Relaxed structures from a DFT study of a C vacancy near the interface of SiO2 on 4H-SiC(11-20)

They can include metastable forms and reference structures, such as a clean host or a free molecule. Learned potentials proposed many of the starting structures, and made any amorphous part.

A periodic cell (C79H4O57Si106, charge -1, net moment 1 μB), relaxed in r2SCAN:
246
Lattice="10.6618 0 0 0 10.0772 0 0.455 0.5969 26.1351" pbc="T T T"
C 8.088 2.103 0.527
Si 2.791 0.143 0.634
C 2.809 2.067 0.592
C 6.405 9.508 0.623
Si 8.106 0.199 0.723
Si 4.554 5.178 0.74
C 4.537 7.066 0.67
C 10.036 7.209 0.747
Si 6.329 7.611 0.674
Si 1.005 2.623 0.783
Si 6.313 2.713 0.779
C 0.919 4.519 0.803
C 6.32 4.584 0.825
Si 9.906 5.339 0.8
C 1.073 9.501 0.767
Si 1.162 7.655 0.904
Si 9.005 2.717 2.149
Si 5.433 0.137 2.174
Si 0.114 0.157 2.24
Si 3.68 2.656 2.201
C 7.255 7.095 2.228
Si 9.033 7.758 2.246
C 3.66 9.604 2.204
C 9.001 9.645 2.233
C 0.105 2.043 2.27
C 5.445 2.025 2.263
C 3.667 4.54 2.257
C 9.011 4.608 2.276
Si 1.894 5.149 2.328
Si 7.232 5.21 2.323
Si 3.703 7.7 2.268
C 1.967 7.019 2.386
C 2.776 2.046 3.748
C 8.116 2.074 3.722
C 6.342 9.603 3.73
Si 2.785 0.154 3.763
Si 8.114 0.181 3.769
Si 0.995 2.669 3.813
Si 6.333 2.669 3.794
C 6.328 4.559 3.821
Si 4.554 5.186 3.81
Si 9.893 5.197 3.823
C 4.595 7.086 3.788
C 9.9 7.1 3.79
Si 1.023 7.7 3.848
Si 6.363 7.718 3.778
C 1.014 9.592 3.774
C 0.999 4.55 3.861
Si 0.123 0.152 5.326
Si 5.447 0.154 5.296
C 0.114 2.043 5.331
C 5.442 2.046 5.318
Si 3.663 2.671 5.312
Si 9.003 2.68 5.298
C 3.66 4.558 5.34
C 8.997 4.566 5.332
C 7.238 7.091 5.316
Si 3.681 7.708 5.331
Si 9.012 7.717 5.33
C 3.674 9.598 5.3
C 9.001 9.609 5.303
Si 1.889 5.182 5.426
Si 7.218 5.194 5.351
C 1.908 7.077 5.369
Si 8.113 0.159 6.844
C 2.78 2.05 6.847
C 8.1 2.05 6.827
C 6.337 9.602 6.834
Si 1 2.684 6.882
Si 6.327 2.68 6.86
C 6.308 4.568 6.869
Si 4.524 5.192 6.894
Si 9.903 5.186 6.872
C 4.566 7.087 6.858
C 9.903 7.087 6.856
Si 1.024 7.692 6.905
Si 6.341 7.714 6.854
C 1.014 9.587 6.856
Si 2.785 10.232 6.854
C 1.003 4.557 6.979
C 8.961 4.559 8.347
C 10.752 2.014 8.37
C 5.453 2.056 8.399
Si 3.671 2.691 8.393
Si 8.997 2.678 8.366
C 3.66 4.562 8.445
Si 7.225 5.201 8.385
C 1.904 7.09 8.44
C 7.244 7.095 8.379
Si 3.673 7.705 8.398
Si 9.02 7.716 8.391
C 3.678 9.603 8.387
C 9.002 9.602 8.377
Si 5.451 10.241 8.385
Si 10.779 10.228 8.386
Si 1.809 5.156 8.783
Si 9.958 5.168 9.814
C 2.783 2.064 9.909
C 8.124 2.065 9.917
Si 0.974 2.73 9.875
Si 6.353 2.693 9.934
C 6.382 4.579 9.932
Si 4.61 5.2 9.935
C 4.603 7.099 9.911
C 9.929 7.108 9.914
Si 6.372 7.731 9.914
Si 1.038 7.753 9.945
C 1.012 9.638 9.933
C 6.352 9.62 9.919
Si 8.129 10.248 9.915
Si 2.79 10.256 9.924
Si 2.062 5.308 11.312
Si 3.683 2.704 11.427
Si 9.025 2.709 11.442
C 9.082 4.591 11.414
Si 7.3 5.221 11.44
C 7.299 7.117 11.438
Si 9.068 7.745 11.443
Si 3.734 7.75 11.437
C 9.022 9.636 11.45
C 5.463 2.082 11.482
C 10.785 2.103 11.494
C 3.785 4.576 11.488
C 1.971 7.189 11.482
C 3.703 9.633 11.46
Si 5.461 10.273 11.455
Si 10.796 10.284 11.465
C 2.759 2.059 12.911
C 1.129 4.658 12.922
Si 10.001 5.256 12.909
C 4.683 7.059 12.905
Si 6.413 7.758 12.949
C 8.11 2.067 12.984
Si 6.359 2.711 13.03
Si 1.048 2.765 13.014
C 6.434 4.591 13.015
Si 4.655 5.18 13.002
C 9.984 7.139 12.986
Si 1.104 7.783 13.007
C 6.331 9.649 12.989
C 1.018 9.656 13.009
Si 8.109 10.249 12.98
Si 2.786 10.259 12.989
Si 3.593 2.62 14.428
Si 9.008 2.763 14.418
C 9.084 4.638 14.44
Si 3.885 7.704 14.395
Si 7.333 5.321 14.481
Si 2.034 5.351 14.515
C 2.103 7.233 14.526
C 7.298 7.183 14.499
Si 9.058 7.727 14.51
C 3.746 9.546 14.486
C 9.018 9.584 14.464
Si 10.726 10.254 14.503
C 5.382 2.062 14.562
C 10.751 2.074 14.567
C 3.763 4.523 14.576
Si 5.475 10.243 14.578
H 8.522 9.954 15.368
H 2.901 2.114 15.63
O 0.999 5.046 15.736
O 4.787 7.281 15.736
O 6.474 5.025 15.848
O 9.752 6.946 15.833
O 3.09 9.489 15.819
O 6.226 9.485 15.84
O 8.476 2.385 15.948
O 5.496 2.717 15.879
Si 10.063 5.334 15.865
O 0.591 9.497 15.859
O 0.367 2.445 15.991
Si 5.02 4.312 15.975
Si 6.324 7.836 15.962
Si 1.805 8.425 15.951
Si 9.712 2.841 16.922
O 9.659 4.463 17.19
O 1.67 7.623 17.344
O 4.395 4.639 17.423
O 6.956 7.496 17.429
O 9.68 2.111 18.334
Si 1.74 7.794 18.941
Si 7.175 8.122 18.916
Si 4.568 4.285 18.977
O 8.617 8.876 18.983
O 3.316 8.039 19.227
O 5.869 9.057 19.158
O 3.994 2.823 19.274
O 6.13 4.309 19.369
O 0.642 8.915 19.362
O 3.728 10.438 19.623
O 1.411 6.466 19.823
Si 9.328 2.129 19.903
O 3.768 5.327 19.895
Si 4.417 9.026 19.862
Si 9.846 9.216 20.004
O 7.204 7.076 20.144
Si 3.307 1.753 20.238
O 1.713 1.991 20.249
O 7.775 2.446 20.172
O 9.712 0.676 20.448
O 10.179 3.22 20.735
Si 6.882 3.689 20.661
Si 2.48 5.705 20.786
Si 1 2.982 21.31
O 7.746 4.863 21.339
O 1.768 4.399 21.398
O 9.732 8.42 21.398
O 4.603 8.654 21.424
Si 7.18 6.349 21.589
O 3.72 1.796 21.797
O 5.816 3.243 21.767
O 3.023 6.617 22.016
O 5.662 6.36 22.165
Si 4.413 7.37 22.392
Si 4.997 2.209 22.678
O 8.118 7 22.731
O 1.014 2.304 22.791
Si 8.989 8.355 22.824
O 5.89 0.918 22.995
O 7.982 9.575 23.132
Si 7.182 0.654 23.933
O 8.066 2.019 23.934
O 4.402 7.883 23.919
O 4.521 2.901 24.044
O 10.128 8.275 23.974
O 10.029 3.76 24.052
Si 0.849 3.128 24.174
O 2.213 4.019 24.351
O 7.582 4.553 24.442
Si 8.633 3.293 24.76
Si 3.625 3.658 25.14
Si 3.952 8.336 25.395
Si 10.292 8.967 25.421
O 6.464 10.457 25.387
O 4.304 5.086 25.547
Si 7.754 5.781 25.521
O 7.434 7.404 25.472
O 0.955 9.945 25.538
O 3.86 9.976 25.49
O 9.135 10.101 25.531
O 0.749 2.443 25.641
H 6.002 2.875 25.745
O 9.365 5.636 25.691
O 2.461 7.73 25.714
H 1.913 5.519 26.079

A periodic cell (C79H4O57Si106, charge -4), relaxed in r2SCAN:
246
Lattice="10.6618 0 0 0 10.0772 0 0.455 0.5969 26.1351" pbc="T T T"
C 8.098 2.113 0.51
Si 2.801 0.152 0.632
C 2.816 2.078 0.58
C 6.416 9.518 0.617
Si 8.117 0.208 0.722
Si 4.567 5.185 0.73
C 4.549 7.076 0.653
C 10.045 7.221 0.734
Si 6.342 7.622 0.673
Si 1.011 2.636 0.778
Si 6.323 2.723 0.777
C 0.929 4.532 0.759
C 6.333 4.595 0.811
Si 9.915 5.348 0.792
C 1.081 9.513 0.753
Si 1.171 7.668 0.897
Si 5.443 0.147 2.178
Si 0.125 0.169 2.239
C 5.455 2.035 2.248
C 0.112 2.052 2.249
Si 3.689 2.669 2.203
Si 9.016 2.729 2.154
C 3.68 4.551 2.23
C 7.267 7.105 2.215
C 3.671 9.615 2.189
C 9.012 9.656 2.221
C 9.022 4.62 2.257
Si 1.906 5.158 2.294
Si 7.244 5.22 2.322
Si 3.715 7.71 2.267
Si 9.044 7.768 2.252
C 1.979 7.031 2.363
C 2.787 2.057 3.731
C 8.125 2.084 3.707
C 6.353 9.613 3.719
Si 2.794 0.166 3.767
Si 8.126 0.192 3.776
Si 1.005 2.684 3.807
Si 6.344 2.681 3.798
C 1.017 4.56 3.795
C 6.341 4.57 3.804
Si 4.568 5.196 3.804
Si 9.912 5.206 3.821
C 4.609 7.098 3.771
C 9.913 7.111 3.777
Si 1.034 7.715 3.844
Si 6.375 7.729 3.784
C 1.023 9.605 3.758
Si 0.13 0.172 5.336
Si 5.457 0.167 5.305
C 0.124 2.055 5.303
C 5.454 2.057 5.306
Si 3.673 2.686 5.317
Si 9.019 2.695 5.309
C 3.677 4.572 5.309
C 9.012 4.579 5.312
C 1.919 7.093 5.339
C 7.252 7.101 5.304
Si 3.687 7.72 5.335
Si 9.027 7.727 5.343
C 3.684 9.611 5.287
C 9.01 9.619 5.293
Si 1.898 5.197 5.373
Si 7.243 5.201 5.353
C 2.789 2.061 6.832
C 8.116 2.064 6.822
C 1.006 4.569 6.837
C 6.342 4.577 6.848
C 4.582 7.095 6.836
C 1.016 9.608 6.846
C 6.349 9.611 6.827
Si 2.786 0.166 6.861
Si 8.13 0.177 6.859
Si 1.003 2.703 6.894
Si 6.35 2.693 6.866
Si 4.559 5.198 6.883
Si 9.919 5.195 6.889
C 9.913 7.099 6.852
Si 1.042 7.711 6.904
Si 6.35 7.721 6.861
Si 10.79 0.201 8.406
C 5.467 2.06 8.384
C 10.774 2.055 8.375
Si 3.673 2.704 8.403
Si 9.04 2.705 8.392
C 3.707 4.573 8.382
C 8.995 4.575 8.368
Si 7.261 5.198 8.403
C 1.917 7.097 8.396
C 7.242 7.098 8.376
Si 3.66 7.709 8.381
Si 9.028 7.716 8.419
C 3.685 9.607 8.376
C 9.01 9.611 8.376
Si 5.449 10.249 8.39
Si 1.777 5.074 8.626
C 2.805 2.051 9.901
C 8.127 2.064 9.924
Si 6.355 2.69 9.939
Si 1.037 3.079 9.923
C 6.363 4.574 9.934
Si 10.15 5.1 9.908
Si 4.567 5.187 9.925
C 4.584 7.09 9.898
C 9.913 7.106 9.919
Si 1.026 7.712 9.932
Si 6.353 7.719 9.913
C 1.01 9.624 9.933
C 6.345 9.613 9.916
Si 8.129 10.246 9.919
Si 2.775 10.274 9.919
Si 1.826 5.1 11.291
Si 3.656 2.691 11.409
C 7.274 7.1 11.439
Si 3.676 7.698 11.424
Si 9.054 7.725 11.428
Si 5.433 10.255 11.447
C 5.45 2.064 11.485
Si 9.03 2.707 11.462
C 3.716 4.557 11.471
C 9.025 4.579 11.468
Si 7.283 5.199 11.455
C 1.931 7.1 11.464
C 3.679 9.596 11.453
C 9.006 9.618 11.454
Si 10.785 10.294 11.468
C 10.752 2.07 11.562
C 2.733 2.03 12.912
Si 9.966 5.215 12.941
C 4.649 7.032 12.901
Si 6.379 7.734 12.934
C 8.07 2.048 13.008
Si 1.006 2.734 13.041
Si 6.328 2.693 13.031
C 6.376 4.573 13.035
Si 4.586 5.152 12.978
C 9.955 7.104 12.998
Si 1.085 7.729 12.976
C 1.001 9.609 13.012
C 6.306 9.626 12.988
Si 2.759 10.229 12.971
Si 8.09 10.233 12.971
C 1.078 4.615 13.087
Si 3.553 2.596 14.419
Si 8.978 2.73 14.431
Si 3.849 7.671 14.38
C 9.04 4.61 14.495
Si 7.291 5.293 14.488
C 2.071 7.2 14.537
C 7.265 7.159 14.497
Si 9.029 7.699 14.5
C 3.724 9.516 14.476
C 8.989 9.553 14.461
Si 10.698 10.222 14.487
C 5.342 2.039 14.567
C 10.721 2.032 14.598
C 3.718 4.499 14.591
Si 1.969 5.312 14.577
Si 5.446 10.222 14.562
H 8.497 9.931 15.364
H 2.877 2.095 15.636
O 4.752 7.267 15.745
O 3.054 9.482 15.815
O 6.193 9.469 15.845
O 5.483 2.702 15.887
Si 4.986 4.291 15.948
O 6.431 5.027 15.876
O 0.972 5.085 15.875
Si 10.021 5.32 15.903
O 9.689 6.931 15.865
Si 6.291 7.819 15.934
Si 1.775 8.413 15.916
O 0.55 9.471 15.87
O 8.441 2.349 15.978
O 0.336 2.422 16.037
Si 9.675 2.826 16.928
O 9.604 4.441 17.241
O 1.661 7.636 17.345
O 4.367 4.614 17.422
O 6.92 7.5 17.433
O 9.641 2.087 18.352
Si 1.735 7.799 18.922
Si 7.162 8.132 18.893
Si 4.567 4.277 18.959
O 8.608 8.885 18.988
O 3.316 8.02 19.24
O 5.867 9.081 19.177
O 4.038 2.803 19.298
O 6.128 4.325 19.373
O 0.646 8.925 19.38
O 3.685 10.423 19.625
O 1.403 6.477 19.823
Si 9.308 2.123 19.91
O 3.753 5.299 19.897
Si 4.407 9.025 19.856
Si 9.842 9.22 20.001
O 7.196 7.092 20.138
Si 3.309 1.75 20.241
O 1.721 2.019 20.245
O 7.758 2.444 20.212
O 9.699 0.674 20.474
O 10.165 3.216 20.74
Si 6.869 3.702 20.666
Si 2.471 5.711 20.775
Si 0.99 2.994 21.308
O 7.738 4.876 21.338
O 1.74 4.419 21.401
O 9.733 8.412 21.391
O 4.593 8.665 21.423
Si 7.175 6.365 21.578
O 3.727 1.775 21.8
O 5.792 3.27 21.768
O 3.021 6.621 22.007
O 5.655 6.371 22.154
Si 4.407 7.38 22.39
Si 5 2.213 22.679
O 8.109 7.017 22.722
O 1.019 2.308 22.781
Si 8.991 8.365 22.821
O 5.917 0.936 22.977
O 7.992 9.593 23.111
Si 7.204 0.673 23.931
O 8.085 2.039 23.913
O 4.402 7.895 23.91
O 4.521 2.895 24.041
O 10.042 3.771 24.035
O 10.132 8.288 23.965
Si 0.862 3.14 24.167
O 2.232 4.023 24.32
O 7.6 4.568 24.425
Si 8.647 3.308 24.764
Si 3.633 3.664 25.143
Si 3.961 8.35 25.397
Si 10.296 8.979 25.422
O 6.478 10.47 25.371
O 4.322 5.095 25.52
Si 7.765 5.792 25.518
O 7.444 7.416 25.456
O 0.957 9.96 25.519
O 3.868 9.99 25.473
O 9.135 10.113 25.512
O 0.764 2.453 25.623
H 6.018 2.896 25.732
O 9.379 5.652 25.67
O 2.465 7.749 25.691
H 1.903 5.527 26.022

A periodic cell (C79H4O57Si106, charge -3, net moment 1 μB), relaxed in r2SCAN:
246
Lattice="10.6618 0 0 0 10.0772 0 0.455 0.5969 26.1351" pbc="T T T"
C 8.086 2.102 0.514
Si 2.79 0.141 0.633
C 2.806 2.066 0.583
C 6.404 9.506 0.618
Si 8.105 0.197 0.722
Si 4.553 5.174 0.735
C 4.537 7.064 0.661
C 10.033 7.209 0.737
Si 6.329 7.61 0.673
Si 1.001 2.623 0.778
Si 6.311 2.711 0.777
C 0.917 4.519 0.771
C 6.32 4.583 0.814
Si 9.903 5.336 0.792
C 1.072 9.5 0.758
Si 1.16 7.654 0.9
Si 9.005 2.717 2.15
Si 5.431 0.136 2.176
Si 0.114 0.156 2.24
Si 3.677 2.656 2.203
C 3.666 4.539 2.24
C 7.254 7.093 2.219
Si 9.032 7.756 2.249
C 3.659 9.602 2.194
C 9 9.644 2.223
C 0.102 2.04 2.254
C 5.443 2.023 2.252
C 9.009 4.608 2.26
Si 1.892 5.145 2.306
Si 7.23 5.208 2.322
Si 3.702 7.697 2.269
C 1.966 7.017 2.372
C 2.776 2.044 3.737
C 8.113 2.073 3.709
C 6.342 9.601 3.721
Si 2.784 0.153 3.766
Si 8.114 0.181 3.771
Si 0.994 2.671 3.807
Si 6.331 2.67 3.795
C 1.002 4.548 3.816
C 6.323 4.559 3.808
Si 4.55 5.184 3.81
Si 9.896 5.195 3.819
C 4.594 7.085 3.778
C 9.899 7.099 3.78
Si 1.022 7.699 3.849
Si 6.361 7.717 3.782
C 1.013 9.59 3.763
Si 0.121 0.154 5.33
Si 5.445 0.155 5.3
C 0.113 2.038 5.31
C 5.444 2.046 5.309
Si 3.662 2.674 5.317
Si 9.007 2.685 5.299
C 3.658 4.558 5.324
C 8.99 4.568 5.311
Si 7.218 5.191 5.35
C 7.236 7.09 5.307
Si 3.674 7.705 5.336
Si 9.012 7.716 5.337
C 3.673 9.597 5.292
C 8.999 9.608 5.294
Si 1.878 5.179 5.401
C 1.905 7.077 5.354
Si 8.116 0.169 6.847
C 2.782 2.05 6.84
C 8.109 2.058 6.821
C 4.564 7.083 6.847
C 1.01 9.59 6.847
C 6.339 9.602 6.827
Si 0.996 2.694 6.88
Si 6.337 2.685 6.861
C 0.981 4.551 6.877
C 6.312 4.569 6.855
Si 4.518 5.185 6.904
Si 9.903 5.184 6.869
C 9.9 7.089 6.852
Si 1.031 7.687 6.916
Si 6.334 7.711 6.857
Si 2.78 10.231 6.86
C 10.767 2.029 8.374
C 5.465 2.053 8.388
Si 3.676 2.7 8.397
Si 9.024 2.697 8.376
C 3.67 4.559 8.427
C 8.968 4.571 8.351
Si 7.234 5.196 8.388
C 1.897 7.082 8.427
C 7.236 7.095 8.373
Si 3.647 7.689 8.391
Si 9.014 7.724 8.398
C 3.683 9.593 8.378
C 9.001 9.611 8.369
Si 5.448 10.241 8.384
Si 10.784 10.25 8.393
Si 1.655 5.023 8.793
Si 10.071 5.207 9.808
C 2.823 2.028 9.907
C 8.13 2.07 9.916
Si 6.359 2.694 9.931
Si 1.073 2.872 9.855
C 6.373 4.579 9.934
Si 4.579 5.188 9.925
C 4.591 7.09 9.905
C 9.903 7.145 9.914
Si 1.03 7.734 9.934
Si 6.358 7.723 9.91
C 1.015 9.633 9.932
C 6.351 9.616 9.916
Si 2.793 10.249 9.918
Si 8.13 10.254 9.912
Si 1.944 5.204 11.325
Si 3.681 2.696 11.416
Si 9.05 2.725 11.431
C 9.085 4.602 11.416
Si 7.31 5.215 11.436
C 7.289 7.115 11.437
Si 3.705 7.719 11.43
Si 9.059 7.754 11.432
C 9.02 9.644 11.45
Si 5.452 10.264 11.447
C 5.467 2.074 11.483
C 10.798 2.108 11.498
C 3.754 4.564 11.486
C 1.95 7.146 11.477
C 3.698 9.608 11.459
Si 10.801 10.303 11.456
C 2.755 2.047 12.912
Si 9.995 5.245 12.918
C 4.671 7.045 12.904
Si 6.399 7.75 12.937
C 8.108 2.07 12.982
Si 6.358 2.709 13.022
Si 1.038 2.758 13.021
C 1.113 4.644 13.034
C 6.42 4.588 13.021
Si 4.631 5.167 12.987
C 9.973 7.132 12.989
Si 1.098 7.765 12.988
C 1.014 9.643 13.008
C 6.327 9.643 12.986
Si 2.78 10.247 12.976
Si 8.108 10.253 12.969
Si 3.585 2.613 14.419
Si 9.002 2.756 14.413
Si 3.871 7.691 14.384
C 9.073 4.634 14.463
Si 7.321 5.313 14.48
C 2.09 7.224 14.532
C 7.286 7.177 14.496
Si 9.048 7.721 14.499
C 3.743 9.536 14.478
C 9.009 9.577 14.459
Si 10.718 10.245 14.49
C 5.377 2.056 14.559
C 10.742 2.059 14.574
C 3.75 4.515 14.586
Si 2.006 5.337 14.556
Si 5.469 10.238 14.564
H 8.514 9.951 15.361
H 2.907 2.106 15.632
O 4.773 7.281 15.742
O 0.997 5.085 15.829
O 9.722 6.948 15.849
O 3.079 9.495 15.815
O 6.215 9.483 15.841
O 5.505 2.714 15.88
O 6.462 5.033 15.861
Si 10.05 5.337 15.882
Si 6.311 7.834 15.943
Si 1.796 8.43 15.928
O 0.577 9.495 15.864
O 0.358 2.448 16.005
O 8.465 2.373 15.952
Si 5.014 4.304 15.956
Si 9.697 2.843 16.913
O 9.63 4.459 17.212
O 1.674 7.644 17.343
O 4.391 4.623 17.421
O 6.935 7.508 17.432
O 9.662 2.105 18.332
Si 1.744 7.795 18.928
Si 7.165 8.136 18.902
Si 4.573 4.266 18.962
O 8.613 8.885 18.987
O 3.327 8.008 19.24
O 5.866 9.083 19.17
O 4.058 2.78 19.269
O 6.131 4.328 19.376
O 0.65 8.919 19.375
O 3.669 10.41 19.635
O 1.406 6.469 19.815
Si 9.32 2.129 19.895
O 3.741 5.271 19.898
Si 4.41 9.021 19.861
Si 9.848 9.22 20
O 7.193 7.092 20.139
Si 3.313 1.751 20.232
O 1.728 2.041 20.232
O 7.768 2.447 20.183
O 9.714 0.68 20.45
O 10.169 3.221 20.73
Si 6.88 3.697 20.662
Si 2.468 5.705 20.779
Si 0.991 2.997 21.308
O 7.748 4.873 21.332
O 1.729 4.427 21.42
O 9.733 8.422 21.393
O 4.606 8.658 21.426
Si 7.177 6.359 21.579
O 3.729 1.791 21.79
O 5.814 3.256 21.77
O 3.025 6.622 22
O 5.658 6.361 22.156
Si 4.412 7.373 22.391
Si 5.001 2.211 22.677
O 8.113 7.01 22.72
O 1.012 2.301 22.777
Si 8.989 8.362 22.821
O 5.9 0.924 22.983
O 7.984 9.584 23.116
Si 7.19 0.661 23.932
O 8.07 2.026 23.919
O 4.397 7.883 23.914
O 4.518 2.895 24.039
O 10.031 3.758 24.038
O 10.127 8.28 23.967
Si 0.852 3.127 24.166
O 2.22 4.012 24.328
O 7.586 4.556 24.429
Si 8.635 3.297 24.762
Si 3.624 3.654 25.142
Si 3.951 8.337 25.398
Si 10.288 8.968 25.423
O 6.466 10.458 25.375
O 4.307 5.085 25.53
Si 7.753 5.78 25.519
O 7.432 7.404 25.46
O 0.949 9.948 25.526
O 3.858 9.977 25.479
O 9.127 10.102 25.517
O 0.753 2.441 25.626
H 6.005 2.88 25.735
O 9.366 5.639 25.674
O 2.456 7.735 25.699
H 1.898 5.516 26.038

A periodic cell (C79H4O57Si106, charge -3, net moment 1 μB), relaxed in r2SCAN:
246
Lattice="10.6618 0 0 0 10.0772 0 0.455 0.5969 26.1351" pbc="T T T"
C 8.092 2.117 0.514
Si 2.795 0.158 0.63
C 2.811 2.083 0.583
C 6.41 9.522 0.617
Si 8.111 0.213 0.72
Si 4.56 5.191 0.729
C 4.543 7.081 0.655
C 10.039 7.225 0.734
Si 6.336 7.626 0.67
Si 1.006 2.64 0.778
Si 6.317 2.727 0.776
C 0.923 4.536 0.766
C 6.327 4.599 0.812
Si 9.909 5.353 0.789
C 1.076 9.518 0.754
Si 1.166 7.673 0.893
Si 0.119 0.174 2.236
Si 5.438 0.153 2.175
Si 3.684 2.673 2.201
Si 9.009 2.733 2.15
C 3.674 4.556 2.234
C 7.261 7.109 2.216
Si 9.039 7.772 2.245
C 3.665 9.62 2.191
C 9.006 9.66 2.222
C 5.449 2.041 2.252
C 0.107 2.058 2.255
C 9.016 4.624 2.257
Si 1.899 5.165 2.295
Si 7.238 5.225 2.319
Si 3.709 7.715 2.263
C 1.974 7.036 2.364
C 2.781 2.063 3.736
C 8.12 2.089 3.711
C 6.348 9.618 3.72
Si 2.79 0.172 3.764
Si 8.12 0.197 3.772
Si 0.999 2.689 3.808
Si 6.338 2.685 3.796
C 1.008 4.567 3.803
C 6.335 4.575 3.806
Si 4.563 5.202 3.801
Si 9.902 5.212 3.815
C 4.603 7.103 3.771
C 9.907 7.116 3.776
Si 1.029 7.721 3.838
Si 6.371 7.733 3.779
C 1.018 9.611 3.76
Si 0.125 0.179 5.33
Si 5.454 0.171 5.302
C 0.118 2.064 5.316
C 5.449 2.062 5.31
Si 3.668 2.691 5.315
Si 9.009 2.699 5.306
C 3.671 4.578 5.313
C 9.004 4.583 5.312
C 1.915 7.099 5.339
C 7.247 7.106 5.304
Si 3.686 7.726 5.328
Si 9.022 7.732 5.335
C 3.68 9.617 5.289
C 9.006 9.624 5.294
Si 1.894 5.202 5.37
Si 7.231 5.206 5.351
C 2.784 2.069 6.835
C 8.109 2.063 6.825
C 4.58 7.103 6.838
C 9.913 7.102 6.847
C 1.013 9.62 6.844
C 6.345 9.616 6.829
Si 2.786 0.176 6.856
Si 8.124 0.175 6.855
Si 1.001 2.707 6.896
Si 6.339 2.696 6.867
C 1.009 4.578 6.855
C 6.328 4.581 6.855
Si 4.543 5.205 6.886
Si 9.91 5.198 6.875
Si 1.034 7.73 6.887
Si 6.351 7.725 6.858
Si 10.789 0.199 8.406
C 5.452 2.07 8.392
C 10.777 2.063 8.396
Si 3.655 2.712 8.405
Si 9.027 2.7 8.385
C 3.667 4.585 8.399
C 8.986 4.569 8.352
Si 7.253 5.201 8.398
C 1.924 7.14 8.382
C 7.247 7.1 8.374
Si 3.674 7.729 8.38
Si 9.036 7.71 8.412
C 3.683 9.624 8.379
C 9.012 9.61 8.376
Si 5.449 10.256 8.389
Si 1.765 5.2 8.598
Si 10.153 5.059 9.839
C 2.771 2.077 9.91
C 8.124 2.062 9.923
Si 6.352 2.69 9.94
C 6.366 4.575 9.931
Si 4.574 5.192 9.928
C 4.589 7.094 9.896
C 9.935 7.083 9.911
Si 1.033 7.721 9.93
Si 6.361 7.72 9.911
C 1.009 9.626 9.935
C 6.346 9.614 9.915
Si 8.129 10.244 9.918
Si 2.77 10.279 9.921
Si 0.955 2.97 10.014
Si 1.894 5.097 11.318
Si 3.663 2.689 11.419
C 9.055 4.573 11.445
Si 7.299 5.197 11.446
C 7.285 7.097 11.434
Si 3.686 7.7 11.423
Si 9.067 7.709 11.426
Si 5.439 10.251 11.449
C 5.45 2.06 11.484
Si 9.022 2.7 11.463
C 3.741 4.554 11.48
C 1.938 7.091 11.457
C 3.68 9.601 11.451
C 9.01 9.606 11.451
Si 10.785 10.27 11.474
C 10.754 2.053 11.564
C 2.738 2.028 12.917
Si 9.978 5.21 12.935
C 4.659 7.031 12.898
Si 6.39 7.73 12.935
C 8.079 2.039 13.003
Si 6.336 2.688 13.032
C 6.398 4.569 13.026
Si 4.61 5.153 12.987
C 9.964 7.098 12.994
Si 1.091 7.721 12.981
C 1.007 9.602 13.014
C 6.311 9.621 12.986
Si 2.766 10.226 12.978
Si 8.094 10.222 12.972
Si 1.015 2.728 13.057
C 1.095 4.611 13.074
Si 3.566 2.593 14.426
Si 8.983 2.724 14.431
Si 3.861 7.669 14.382
C 9.055 4.603 14.483
Si 7.307 5.289 14.485
C 2.082 7.194 14.533
C 7.275 7.153 14.494
Si 9.038 7.691 14.501
C 3.73 9.512 14.478
C 8.996 9.546 14.46
Si 10.705 10.21 14.496
C 5.354 2.034 14.567
C 10.726 2.024 14.6
C 3.736 4.495 14.59
Si 1.988 5.309 14.577
Si 5.454 10.216 14.566
H 8.503 9.921 15.363
H 2.883 2.092 15.638
O 4.764 7.259 15.74
O 3.061 9.474 15.813
O 6.204 9.461 15.841
O 5.488 2.694 15.887
O 6.448 5.013 15.867
O 0.985 5.069 15.861
Si 10.035 5.311 15.899
O 9.705 6.922 15.856
Si 6.303 7.812 15.941
Si 1.784 8.402 15.926
O 0.559 9.46 15.871
O 8.445 2.345 15.971
O 0.338 2.414 16.029
Si 5 4.285 15.958
Si 9.677 2.817 16.93
O 9.612 4.434 17.23
O 1.666 7.62 17.346
O 4.38 4.615 17.422
O 6.933 7.488 17.43
O 9.642 2.081 18.35
Si 1.734 7.795 18.927
Si 7.166 8.121 18.897
Si 4.568 4.282 18.966
O 8.609 8.878 18.984
O 3.311 8.033 19.236
O 5.868 9.065 19.166
O 4.009 2.82 19.299
O 6.129 4.314 19.373
O 0.641 8.919 19.37
O 3.715 10.434 19.625
O 1.406 6.474 19.827
Si 9.31 2.119 19.913
O 3.766 5.322 19.893
Si 4.412 9.025 19.855
Si 9.84 9.215 20
O 7.199 7.082 20.14
Si 3.306 1.75 20.244
O 7.761 2.44 20.21
O 1.713 1.993 20.25
O 9.699 0.669 20.471
O 10.17 3.214 20.735
Si 6.872 3.696 20.669
Si 2.478 5.708 20.777
Si 0.994 2.985 21.305
O 7.74 4.87 21.342
O 1.759 4.403 21.389
O 9.73 8.409 21.391
O 4.597 8.659 21.421
Si 7.176 6.359 21.583
O 3.72 1.782 21.804
O 5.793 3.265 21.77
O 3.022 6.616 22.013
O 5.657 6.367 22.16
Si 4.409 7.376 22.39
Si 4.995 2.213 22.68
O 8.11 7.012 22.727
O 1.013 2.309 22.785
Si 8.988 8.364 22.82
O 5.906 0.933 22.983
O 7.988 9.591 23.116
Si 7.196 0.67 23.93
O 8.076 2.037 23.918
O 4.402 7.896 23.911
O 4.52 2.899 24.044
O 10.035 3.773 24.039
O 10.129 8.29 23.966
Si 0.855 3.141 24.168
O 2.224 4.025 24.327
O 7.59 4.568 24.429
Si 8.639 3.309 24.76
Si 3.628 3.668 25.14
Si 3.956 8.353 25.392
Si 10.292 8.983 25.418
O 6.471 10.472 25.375
O 4.313 5.099 25.525
Si 7.759 5.795 25.515
O 7.438 7.419 25.459
O 0.953 9.964 25.522
O 3.863 9.994 25.476
O 9.132 10.117 25.515
O 0.756 2.457 25.629
H 6.01 2.894 25.736
O 9.372 5.655 25.671
O 2.462 7.752 25.693
H 1.901 5.53 26.031
